Simulation summary

* Se1 Te1 Zr1, nanosheet, bilayer, 0° twist, Te at the hollow site: HSEsol (remark: doubtful) electron affinity 5.13 eV
* TaNbAsP in Imm2, 3 + 3 superlattice: DFT (PBEsol) density 9.673 g/cm³, mean distance to the nearest neighbour 2.538 Å, lattice constant a 3.348 Å, lattice constant b 3.399 Å, lattice constant c 34.37 Å, mean distance from Nb to its 6 nearest neighbours 2.562 Å
* cubic Bi3 Sb1 Y4 in #221: PET-OMAD-S+D3(BJ) (machine-learned potential) formation energy -1.06 eV/atom
* HfGeSi4C6 in P3m1, 1 + 1 superlattice: PET-OMat-S (machine-learned potential) shear modulus (Hill average) 77.90 GPa, Young's modulus (Hill average) 204.3 GPa, highest zone-centre vibration of the computed cell 887.3 cm⁻¹, Poisson's ratio (Hill average) 0.311
* trigonal titanium aluminum gallium carbide Ti4AlGaC2 in #164, 2/2 superlattice: DFT (PBEsol) volume 13.5 Å³/atom
* Ge1 Se1, nanosheet, two monolayers in the same orientation, germanium above germanium: DFT-LDA (remark: doubtful) ionization energy 5.61 eV
* I1 Lu1 P1 Tl1, nanosheet, two monolayers stacked with a 180° twist, thallium above iodine: vdW-DF-cx (remark: doubtful) ionization energy 5.32 eV
* monoclinic niobium molybdenum selenide NbMoSe4 in #8: GFN1-xTB (tight binding) volume 18.3 Å³/atom
* FeNiGe in P63/mmc: optB86b-vdW formation energy -0.16 eV/atom
* tetragonal Fe2Pt4CuNi intermetallic in #123, 1/1 superlattice: DFT (PBE) (remark: not the ground state) formation energy -0.19 eV/atom
* PtClBr, sheet, two layers, parallel, Br over Cl: DFT-LDA (remark: doubtful) work function 5.50 eV
* trigonal As1 Ga2 N1 in #156: DFT-LDA density of states within about 0.4 eV of the Fermi level 0.135 states/eV per atom